GGA-PBEsol predicts that In2Ga4ScAlO12 (space group P1) (remark: doubtful: it includes the strain energy of another functional's geometry) has an energy of mixing from InGa2AlO6 and InGa2ScO6 in the Cm structure of 5.157 meV/atom.